{"formula": "SnGeO4(001) slab", "sg": "C2/m, No. 12", "case": "22.3 Å film", "xc": "HSE12", "remark": "doubtful: it includes the strain energy of another functional's geometry", "surface energy per unit area [J/m²]": 0.58}